Compound  Space group  System  Method  Remark  Result
Co-Ag-Sn compound CoAgSn<sub>2</sub>  No. 164  -  PET-OMat-S (machine-learned potential)  -  cell volume per atom 20 Å3/atom
KSeO<sub>2</sub>F  No. 11  -  HSE06  without LO-TO splitting  maximum zone-center phonon frequency (no LO-TO splitting) 936 1/cm
Zr2GaN  R-3m  -  HSE06  -  elastic stiffness c13 101.9 GPa; elastic stiffness c33 236.0 GPa; elastic stiffness c44 95.40 GPa; Poisson's ratio ν<sub>H</sub> in the Hill approximation 0.255; longitudinal acoustic velocity (polycrystalline average) 6.274 km s⁻¹; transverse acoustic velocity v<sub>T</sub> in polycrystalline form 3.599 km s⁻¹
Mg6Hf2ZrIn3  C2/m  at 2 GPa  MACE-MPA-0 (machine-learned potential)  -  cell volume per atom 21 Å3/atom
In2Al2As3Sb  R3m  +2% uniaxial strain along [1-100]  HISS  -  calculated E<sub>g</sub> (direct) 0.558 eV; strain energy 3.183 meV/atom; σ<sub>uniaxial</sub> (tensile > 0) 1.942 GPa
Mo2SiP  Pmn21  -  PBEsol  -  lowest optical phonon frequency at Γ (imaginary shown as negative) 157.1 1/cm; electron-phonon coupling constant λ 0.419; 300 K electron mean free path 3.839 nm
Zr3PdAu5Al3  Imm2  -  HSE06  -  cell volume per atom 18 Å3/atom
A15 V<sub>3</sub>Pd  -  -  RPA@r²SCAN  -  E<sub>f</sub> -0.2 eV/atom
W-Ni compound WNi  No. 123  at the lattice parameters of WIr  r2SCAN  -  net magnetic moment μ 0.4 μB per atom
CGe2Si5  Pmm2  -  r2SCAN  without LO-TO splitting  maximum zone-center phonon frequency (no LO-TO splitting) 575 1/cm
Ti<sub>4</sub>Pt<sub>4</sub>In<sub>2</sub>BiSb  No. 82  -  PBEsol  doubtful  electron effective mass m* 0.67 m₀
Al<sub>7</sub>As<sub>4</sub>Sb<sub>3</sub>  No. 160  -  SevenNet-0 (machine-learned potential)  -  cell volume per atom 26 Å3/atom
SrPd2SnP  I4mm  -  HSE06  -  K<sub>0</sub> 88 GPa
cesium actinium selenide CsAcSe<sub>2</sub>  No. 194  -  SevenNet-l3i5+D3(BJ) (machine-learned potential)  -  lowest optical phonon frequency at Γ (imaginary shown as negative) 25.78 1/cm
Mg-Ni-Al compound Mg<sub>2</sub>NiAl<sub>3</sub>  No. 194  -  PBEsol  -  K<sub>0</sub> 86 GPa
tantalum zirconium nitride TaZrN<sub>2</sub>  No. 189  -  rMS-RPBEl  -  E<sub>f</sub> -1.1 eV/atom
Ca-La-Pd-Au compound CaLaPdAu  No. 216  -  MACE-MPA-0 (machine-learned potential)  -  cell volume per atom 25 Å3/atom
Hf2SiGe  Pmn21  -  OFR2  -  cell volume per atom 17 Å3/atom
MgCu<sub>2</sub>SnSeTe<sub>3</sub>  No. 8  -  r²SCAN50  -  calculated E<sub>g</sub> (direct) 3.072 eV
nickel platinum silicide Ni<sub>3</sub>PtSi<sub>8</sub>  No. 221  -  vdW-DF-cx  -  E<sub>f</sub> -0.3 eV/atom
VW<sub>3</sub>CN<sub>3</sub>  No. 187  -  BEEF-vdW  -  E<sub>f</sub> -0.4 eV/atom
Sr-Pd-Ga compound Sr<sub>2</sub>PdGa<sub>3</sub>  No. 25  -  SCAN  -  DOS near E<sub>F</sub> (about ±0.2 eV) 0.582 states/eV per atom
AlGaCO  Pmm2  -  r2SCAN  -  cell volume per atom 12 Å3/atom
WPtGe  P4/nmm  -  HISS+SOC  -  calculated bandgap 0.0 eV